Simulation summary

RuO₂ (space group P4₂/mnm), mode I cleavage on (110), rutile-type structure, cut between atomic planes 0.70 Å apart, with O outermost on both sides by r²SCAN => broken-bond density 10.2 per nm², longitudinal stiffness coefficient C_nnnn along the plane normal n 540 GPa
SrF₂ (space group Fm-3m), mode I cleavage on (111), fluorite-type structure, cut between atomic planes 1.67 Å apart, with F outermost on both sides by r²SCAN => broken-bond density 34.5 per nm², longitudinal stiffness coefficient C_nnnn along the plane normal n 118 GPa